We ran r2SCAN meta-GGA on Sr<sub>3</sub>MnNi<sub>2</sub>O<sub>9</sub> (P-3m1) (remark: doubtful: the cell and its end members may not have kept one structure) and found that its mixing energy relative to SrNiO<sub>3</sub> and SrMnO<sub>3</sub> in the Pm-3m structure is 0.541 meV per atom.